Hg2Mn3MgTe6 in C2 by DFT (PBEsol) -> V/N 32.2 Å^3/atom